compound & system & method & remark & (+7/+6) defect level above the top of the valence band [eV] & (+7/+6) defect level below the bottom of the conduction band [eV] \\
\hline
monoclinic HfO$_{2}$ & As$_\text{O}$ center, on the O site with 3 Hf neighbours at a mean 2.08 Å, net spin 0 μB at charge +7 and 1 μB at charge +6 & HISS & it has rearranged away from the named sites; one charge is never the lowest (negative U); an unsure charge correction; this method missed its lab check & 2.79 & 3.79 \\